First-principles data

YVO4 (Cmcm) | r2SCAN+SOC | SOC-induced valence-band spin splitting 0.00 meV | VB spin-splitting coefficient α 0.00 eV Å | magnitude of the conduction-band spin splitting 0.00 meV | linear spin-splitting coefficient of the conduction band 0.00 eV Å
SrLaAuGe (F-43m) | DFT-r2SCAN | solar energy absorption of an opaque layer 42 % | visible transmittance T$_{vis}$ at a film thickness of 10 nm 19 % | mean imaginary dielectric constant ε₂ due to interband transitions at wavelengths of 800 to 2500 nm 44
RbInCr$_{2}$O$_{8}$ (C2/m) | r2SCAN shifted to the HSE06 gap | refractive index nearly perpendicular to (100) at a wavelength of 589 nm 1.96 | RI at 589 nm (along b) 1.99 | index of refraction at 589 nm for light polarized 10° from the c-axis 2.01
Sr$_{2}$Cu$_{16}$Zn (R3m) | DFT-r2SCAN | Cu 3d orbital occupancy per atom 9.8 | occupied Cu 3d band center relative to the Fermi level -3.09 eV | Zn 3d orbital occupancy per atom 10 | occupied Zn 3d band center relative to the Fermi level -7.72 eV